- non-crystalline In-Ga oxide of metal composition In:Ga = 3:1, O atom (bonded to 4 In; 2.97 Å from the defect) at interstitial H (charge +1; as a hydroxyl; nearest metals Ga at 2.2 Å, In at 2.6 Å, In at 2.6 Å, In at 2.7 Å and In at 2.7 Å): r²SCAN (remark: such values missed their lab check; a learned potential made the glass) ¹⁷O quadrupole coupling C_Q (eQV_zz/h) 2.16 MHz, EFG tensor asymmetry 0.64
- amorphous In-Ga-Zn oxide (In:Ga:Zn = 2:3:1), Ga atom (bonded to 4 O at 1.84 to 1.92 Å), defect-free, quenched sample 5: HSE06 on r2SCAN geometries (remark: such values missed their lab check; a learned potential made the glass) ⁷¹Ga QCC (C_Q) -12.1 MHz
- SiO2 (space group P41212), α-cristobalite structure, in tension along [001], other stresses relaxed: r²SCAN (remark: past the first instability in r2SCAN) interatomic distance of the most elongated Si-O neighbor pair at 45% strain in tension 1.710 Å, interatomic distance of the most elongated Si-O neighbor pair at 47.5% strain in tension 1.723 Å, interatomic distance of the most elongated Si-O neighbor pair at 50% strain in tension 1.736 Å, interatomic distance of the most elongated Si-O neighbor pair at 51.2% strain in tension 1.757 Å
- zinc-blende GaAs (space group F-43m, #216), nitrogen–oxygen defect pair (NAs–OAs), charge +1, Cs symmetry, local vibrational mode: the 5th highest of 6: r²SCAN KE(defect O)/KE(mode) 0.90, fraction of the mode's kinetic energy on a Ga atom 2.02 Å from the defect's O atom (larger fraction of 2 such atoms) 0.03, squared amplitude of the normalised mass-weighted eigenvector on a Ga atom 2.02 Å from the defect O, smaller of 2 such values 0.02, vibration angle of the defect's O atom from a ⟨110⟩ direction 8 °
- C1 W2 (space group P-31m, #162), tin substitutional on carbon (SnC), most favorable crystallographically distinct site, rich conditions limited only by the pure elements or spontaneous vacancies, no other intermetallics or compounds included: RPBE on r2SCAN geometries (remark: not checked against measurements) heat of solution of bulk tin at the W-rich limit 7.28 eV, heat of solution of bulk tin at the C-rich limit 7.38 eV
- clean (001) surface of germanium with 2×1 periodicity, reaction Si2H6(g) → Si2H5* + H* (dissociative adsorption) at neighbouring atoms of two dimers in one row (bare Ge and bare Ge), cell cross-section 2.56 nm² parallel to the surface: transition-state theory on r2SCAN+rVV10 (remark: this method missed its lab check on barriers) log10(rate/s⁻¹) per free site from the gas at 1 Torr, 300 °C 1.8, log10(rate/s⁻¹) per free site from the gas at 1 Torr, 400 °C 1.7, log10(rate/s⁻¹) per free site from the gas at 1 Torr, 500 °C 1.7, log10 k_ads→TS (k in s⁻¹) at 300 °C 8.2, log10 k_ads→TS (k in s⁻¹) at 400 °C 8.6, log10 k_ads→TS (k in s⁻¹) at 500 °C 9.0
- clean Mo(110) surface, band of the C-H stretch of CH3 bonded to three Mo (the higher in wavenumber of 2 such; one mode per cell) at the reacting site after the step Pt(MeCp)Me3 → Pt(MeCp)Me2* + Me*, cell covering 1.1 square nanometres: rev-vdW-DF2 (remark: not checked against measurements; other bonds also changed, which the equation doesn't show; the product may have lower forms) infrared intensity I_⊥ (per cell, field perpendicular to the surface plane) 0.1 km/mol
- F-terminated diamond(100)-(2×1) with one F per dimer atom, etch step (*C)2(*CF)CF + F(g) → (*C)2CF2 + *CF• (F• breaking the C-C dimer bond), simulation cell with a 1.01 nm² cross-section parallel to the surface: transition-state theory on HSE06-D3(BJ)//r2SCAN+rVV10 (remark: this method missed its lab check on barriers; semilocal DFT tends to lower or remove radicals' barriers) log10(rate/s⁻¹) per free site, from the gas at 1 Torr and 25 °C -43.9, log10(rate/s⁻¹) per free site, from the gas at 1 Torr and 250 °C -23.5, log10(rate/s⁻¹) per free site, from the gas at 1 Torr and 600 °C -12.6
- baddeleyite-type HfO2, silicon–tungsten defect pair (SiHf–WHf), charge -2, spin 1, about C1 symmetry, nucleus: O with 3 Hf at 2.04 to 2.15 Å, 2.76 Å from the atom with the most spin: HSE06 (remark: may be spin-contaminated) smallest-magnitude principal value of the ¹⁷O hyperfine tensor -16.1 MHz, oxygen-17 hyperfine interaction tensor eigenvalue with the middle absolute value -17.0 MHz, ¹⁷O HFC principal value A_ii (greatest in magnitude) -24.1 MHz, core spin-polarisation contribution to A_iso(¹⁷O) 1.56 MHz
- amorphous In2O3, O atom (bonded to 3 In; 3.75 Å from the defect) at interstitial H (charge -1; as a hydroxyl; nearest metals In at 2.5 Å, In at 2.6 Å, In at 2.6 Å, In at 2.7 Å and In at 3.0 Å): LAK on r2SCAN geometries (remark: such values missed their lab check; a learned potential made the glass; it may ionize in a larger cell; metals trap two of the electrons, and in HSE06 such forms are almost never as stable as charge +1; includes a lasting rearrangement of the glass) ¹⁷O quadrupole coupling C_Q (eQV_zz/h) 4.92 MHz
- 5L MoSe2 stack with AbA BcB CaC BcB CaC stacking, bottom-up stacking notation, uppercase anions: LDA (remark: not checked against measurements) avg. ESP at layer 2 atoms minus avg. ESP at layer 1 atoms (bottom-up numbering) -53.8 mV, avg. ESP at layer 3 atoms minus avg. ESP at layer 2 atoms (bottom-up numbering) -64.9 mV, avg. ESP at layer 4 atoms minus avg. ESP at layer 3 atoms (bottom-up numbering) 61.7 mV, avg. ESP at layer 5 atoms minus avg. ESP at layer 4 atoms (bottom-up numbering) -78.3 mV
- gas-phase reaction MoH2Cp2 + Si(CH3)(OSiH3)3 → MoH2(CH3)Cp + Si(OSiH3)3(cyclo[CHCHCHCHCH]), second reactant: a molecular model of a methyl; surface modeled: a low-k organosilicate: ωB97X-D3(BJ) Δ_rS(298 K, 1 bar) 41.3 J/(mol K), zero-point energy correction to the reaction enthalpy -14.9 kJ/mol
- arsenic-doped InSb (F-43m) with a dopant concentration of 4.5×10²⁰ atoms/cm³ (3.12% of the antimony replaced), periodically arranged neutral impurities, cell dimensions from r2SCAN+rVV10 for the undoped crystal, no spin-orbit interaction: HSE06 on r2SCAN geometries (remark: not checked against measurements) CB velocity ratio (doped/undoped, corrected for zone folding, at the E_F expected for 1 e⁻ per dopant) 0.99, spectral weight retained by the unfolded CB at the energy that one electron per dopant would fill it to 98 %, As character of the conduction band at the Fermi level corresponding to one electron per dopant 2.3 %, CB weight on replaced host atom (undoped, at E_F for n = N_dopant) 1.5 %
- vapor-phase conversion of TiH3F and SiH4 into TiH4 and SiH3F by exchange of ligands: transition-state theory with Eckart tunneling on PW6B95-D3(BJ)//ωB97X-D3(BJ) (remark: not checked against measurements) log₁₀ of the rate coefficient in cm³ molecule⁻¹ s⁻¹ at 100 °C in the high-pressure limit -26.5, log₁₀ of the rate coefficient in cm³ molecule⁻¹ s⁻¹ at 200 °C in the high-pressure limit -23.0, log₁₀ of the rate coefficient in cm³ molecule⁻¹ s⁻¹ at 300 °C in the high-pressure limit -20.9, log₁₀ of the rate coefficient in cm³ molecule⁻¹ s⁻¹ at 400 °C in the high-pressure limit -19.5
- a-GeO2, one NH3 molecule, lowest-energy interstitial site of one cell, centre 2.35 Å from the nearest pristine host atom, shortest contact with the host N···Ge 2.09 Å: rev-vdW-DF2 on r2SCAN+rVV10 geometries (remark: not checked against measurements; a learned potential made the glass) insertion energy (from the gas phase, negative when bound) -1.13 eV
- H_i in a-In-Ga-Sn-O (In:Ga:Sn = 1:1:1): HSE06 (remark: a learned potential made the glass; not checked against measurements; in r2SCAN it would probably ionise first at some sites) std. dev. of the lowest single-hop energy barrier over sites, H migration among metal sites, charge state -1 0.26 eV